| Formula | Symmetry | Method | Result |
|---|---|---|---|
| orthorhombic Ta₂Nb₃O₁₁Cl₂ | #38 | r2SCAN+D4 | net magnetic moment μ 0.00 μ_B/atom |
| monoclinic MoSi₂O₇ | #13 | r2SCAN+U+rVV10 | calculated density 3.63 g/cc; energy above the lowest-energy combination of other phases 174 meV per atom |